When the aqueous cleavage of the Ga-As bond of Ga(OH)2(H2O)-AsH2 (a cluster model of GaAs) by acid hydrolysis with H3O⁺ (1 further explicit water, etchant at 1 mol/L, hydrolysis) is calculated with ωB97M-V/SMD//B3LYP-D4 (remark: this method missed its lab check; the change with temperature is unreliable; the metal has fewer neighbors than in many solids, so may react far more easily than its film; the metal may hold too few waters; with so few waters the separated reactants lie too high, so the etchant seems too reactive; ωB97M-V's barriers on metals are below measured ones), the effective activation Gibbs energy at 80 °C (maximum rise above the lowest preceding minimum, reactants included) is 72.6 kJ/mol, the log10(k_Eyring/s⁻¹) per bond at 80 °C with 1 mol/L etchant is 2.1, the effective activation Gibbs energy at 160 °C (maximum rise above the lowest preceding minimum, reactants included) is 72.0 kJ/mol and the log10(k_Eyring/s⁻¹) per bond at 160 °C with 1 mol/L etchant is 4.3.
We ran r²SCAN+rVV10 on the reaction GeH4(g) → GeH3* + H* (dissociative adsorption) at two neighbouring top atoms (bare Si and bare Si) on otherwise H-covered Si(111) (1.15 nm² cell) and found that its zero-point energy correction to the activation energy from the adsorbed state is -0.01 eV, its difference in zero-point energy between the transition state and the separated reactants is -0.02 eV, its zero-point energy correction to the adsorption energy before reaction is -0.01 eV and its zero-point vibrational energy (ZPVE) correction to the reaction energy of the product relative to the separated reactants is 0.05 eV.